Calculated properties

Formula, Space group, System, Theory, Remark, Result
ScAu2Si, Cmcm, "(110) surface plane, 11.1 Å film", r²SCAN+SOC, -, work function 4.8 eV
Pt3Cu4, R3, "neutral interstitial B atom, 28-atom cell, Pt-rich", hybrid DFT (HSE06), doubtful: it includes the strain energy of another functional's geometry, formation energy 0.2 eV
ordered In0.5Al0.5S, Pnma, -, HSE12, -, calculated band gap 1.5 eV
V2O5, Fdd2, "N substituting for O (site 1 of 3), 10% N", DFT-PBEsol, -, net spin moment of the cell 1 μB; largest spin moment on one atom 0.537 μB